Formula & Space group & System & Theory & Remark & ΔE_sub [eV] \\
\hline
monoclinic Co2NiCu3Al6 & Cm, no. 8 & Pd atom occupying a Cu lattice site (site 2 of 3), 1-in-9 replacement & BEEF-vdW & doubtful: it includes the strain energy of another functional's geometry & -1.1 \\
trigonal Ca3PdGa3Ge2 & P31m, no. 157 & Al atom occupying a Ge lattice site, 1-in-6 replacement & DFT-PBEsol & - & 1.1 \\
rhombohedral Rb4PtAs2 & R-3m, no. 166 & Sn atom occupying an As lattice site, 1-in-8 replacement & DFT-PBEsol & - & 0.9 \\
Ti2FeIr2PdAl2 & P-4m2 & Ru substituting for Ir (8-fold site), 1 in 8 & DFT-PBEsol & - & 0.3 \\
δ′-NbN & - & In atom occupying a Nb lattice site, 1-in-18 replacement & DFT-PBEsol & - & 4.9 \\
In2Ga2Al3As7 & Cm & Mg substituting for Al (site 3 of 3), 1 in 9 & SevenNet-l3i5 (machine-learned potential) & - & -0.1 \\
triclinic Ta2Pt3S2Se8 & P-1, no. 2 & Bi atom occupying a Ta lattice site, 1-in-4 replacement & HSE06+D3(BJ) & - & 2.7 \\
γ-Ni2SiO4 & - & Ag atom occupying a Ni lattice site, 1-in-8 replacement & DFT-PBEsol & - & 2.3 \\
trigonal In3Al3P4As2 & P3m1, no. 156 & Si atom occupying a P lattice site (site 4 of 4), 1-in-12 replacement & DFT-PBEsol & - & 1.9 \\
monoclinic ordered In0.875Ga0.125As0.5Sb0.5 & Pm, no. 6 & Te atom occupying an As lattice site (site 4 of 4), 1-in-8 replacement & optB86b-vdW & doubtful: it includes the strain energy of another functional's geometry & -0.1 \\
triclinic NaAuPbTe2 & P-1, no. 2 & Ag atom occupying a Pb lattice site, 1-in-6 replacement & r²SCAN+rVV10 & - & 1.6 \\
Cd2Zn2Se3Te & R3m & In substituting for Cd (site 1 of 2), 1 in 8 & BEEF-vdW & doubtful: it includes the strain energy of another functional's geometry & 0.7 \\
La2SiO5 & P21/c & Ba substituting for La (7-fold site), 1 in 8 & DFT-r2SCAN & - & 4.5 \\
Sr2CuO3 & Immm & Ir substituting for Sr, 1 in 10 & vdW-DF3-opt2 & doubtful: it includes the strain energy of another functional's geometry & 8.1 \\
rhombohedral In3Se4 & R-3m, no. 166 & Er atom occupying an In lattice site (6-fold site), 1-in-12 replacement & SevenNet-l3i5 (machine-learned potential) & doubtful: it includes the strain energy of another functional's geometry & -3.2 \\
TaAs & I41md & Bi substituting for As, 1 in 18 & DFT-HSE06 & - & 3.1 \\
orthorhombic Ba3SnO & Imma, no. 74 & S atom occupying an O lattice site, 1-in-6 replacement & MACE-MPA-0 (machine-learned potential) & - & 2.3 \\
vysotskite (PdS) & - & Li atom occupying a Pd lattice site (site 3 of 3), 1-in-16 replacement & DFT-HSE06 & doubtful: it includes the strain energy of another functional's geometry & 0.3 \\
tetragonal RhPd3 & I4/mmm, no. 139 & Pt atom occupying a Pd lattice site (site 1 of 2), 1-in-24 replacement & DFT-HSE06 & doubtful: it includes the strain energy of another functional's geometry & -0.1 \\
hexagonal LaAg2Sn & P63/mmc, no. 194 & Ge atom occupying a Sn lattice site, 1-in-8 replacement & MACE-MPA-0 (machine-learned potential) & - & 0.5 \\
trigonal ordered W0.25Mo0.75Se1.75Te0.25 & P3m1, no. 156 & Bi atom occupying a W lattice site, 1-in-4 replacement & HSE06+D3(BJ) & doubtful: it includes the strain energy of another functional's geometry & 5.7 \\
rhombohedral CsRb2YI6 & R3, no. 146 & Se atom occupying an I lattice site (site 1 of 2), 1-in-18 replacement & DFT-r2SCAN & - & 1.9 \\
hexagonal Mg2Cu3P & P63/mmc, no. 194 & Cd atom occupying a Mg lattice site, 1-in-12 replacement & PET-OMat-S (machine-learned potential) & - & 0.6 \\
monoclinic Hf5Ti2C7 & C2/m, no. 12 & Si atom occupying a C lattice site (site 2 of 4), 1-in-21 replacement & DFT-PBEsol & - & 3.1 \\